PET-OMat-S (machine-learned potential) run on CuNiPtZn (space group Pmm2) finished: ΔEf = -0.20 eV/atom
PBE run on S (space group Pm3̄m), (0 0 1) face, 10.2 Å thick (remark: doubtful: the cells may differ in a second way, such as a distortion that only some of them made, so their differences needn't come from the stated change) finished: surface energy per unit area = -0.07 J/m²
PBEsol run on Ge₂Pt (space group Pnnm), (1 0 0) face, 14.4 Å thick finished: D(E) averaged from about 0.2 eV below to about 0.2 eV above EF = 0.455 states/eV per atom
PBEsol run on CGeSi₂ (space group P3m1), (112̄0) face, 6.9 Å thick (remark: doubtful: it includes the strain energy of another functional's geometry) finished: surface energy per unit area = 0.50 J/m²